r2SCAN+rVV10 run on non-crystalline SiO₂ with 4.1 surface OH groups per square nanometer, reaction O-[C3H9Si]* + Zr(NMe2)4 → O-Zr(NMe2)3* + [C3H9Si]NMe2 (Zr(NMe2)4 = tetrakis(dimethylamido)zirconium) at a full inhibitor layer of (dimethylamino)trimethylsilane (bound by SiMe3(NMe2) + H* → SiC3H9* + C2H7N; 2.8 per nm²), 1.45 nm² cell (remark: one patch of a glass that a learned potential made; the slab has a lower form) finished: Bader charge on the reacting O atom in the transition state = -1.68 e, Bader charge on the reacting Si atom in the transition state = 2.96 e, Bader charge on the reacting Zr atom in the transition state = 2.33 e, Bader charge on the reacting N atom in the transition state = -1.22 e